compound; symmetry; system; theory; remark; result
gaseous SiMe(NMe2)2; -; name: bis(dimethylamido)(methyl)silicon; binary-encounter-Bethe (BEB) theory on G0W0 levels//ωB97X-D3(BJ); not checked against measurements; "8 eV total electron ionisation (EI) cross-section 0.228 Å²; 10 eV total electron ionisation (EI) cross-section 0.979 Å²; 12 eV total electron ionisation (EI) cross-section 1.95 Å²; 15 eV total electron ionisation (EI) cross-section 4.23 Å²; 20 eV total electron ionisation (EI) cross-section 9.64 Å²; 30 eV total electron ionisation (EI) cross-section 17.3 Å²"
outward diffusion of B at the Cu(110) surface; -; 1.8 B atoms/nm², from its most stable site 2.15 to 4.3 Å deep to that up to 2.15 Å deep; r²SCAN+rVV10 on rescaled rev-vdW-DF2 geometries; not checked against measurements; overall activation energy (no ZPE) 0.45 eV
Co diffusion in bulk Rh; -; -; RPBE; the same calculation in r2SCAN missed its lab check; "energy penalty for substitutional occupancy by Co relative to its most stable state there 0.00 eV; relative stability of the Co_Rh–V_Rh pair (energy above the most stable Co state there) 1.69 eV"
ferroelectric LiNbO3; R3c; vanadium-for-Nb substitution; DFT-HSE06; this method missed its lab check on levels; free-to-bound emission linewidth at room temperature (hole capture in charge state -1) 0.81 eV